NaMo3Te3 (P63/m) by r²SCAN => G 19 GPa, Young's modulus (Y) 47 GPa
HfTa₂Sn (P4₂/mmc) by r²SCAN => mean atomic volume 19.4 Å^3/atom
CdI (Pnnm) by r2SCAN+rVV10 => computed minimum vertical gap between the valence and conduction bands 2.33 eV
Zn₃N₂ (Ia-3) by r²SCAN => mean atomic volume 11.5 Å^3/atom
Cu₃PS₄ (I-42m) by r²SCAN => net magnetization 0.00 μ_B/atom
Tl₃ScSi₂Te₆ (P-31c) by r2SCAN+rVV10 => G 11 GPa, Young's modulus (Y) 31 GPa
Pt2BeGa2 (P-3m1) by GGA-PBEsol => mean atomic volume 14.7 Å^3/atom
Cu3GeS4 (I-42m) by r2SCAN+rVV10 => computed band-gap energy 0.00 eV
RaZrSe3 (P63cm) by r2SCAN+rVV10 => density 6.25 g/cc, signed distance to the hull of all other phases (positive above) 12 meV atom⁻¹, atomization energy per atom 5.05 eV/atom
Sc3RuC4 (C2/m) by r²SCAN => net magnetization 0.00 μ_B/atom
TiNbO₃ (R-3) by r²SCAN => ΔE_f -2.79 eV/atom
Cs2NiInO4 (Cmc21) by r2SCAN+U => ΔE_f -1.43 eV/atom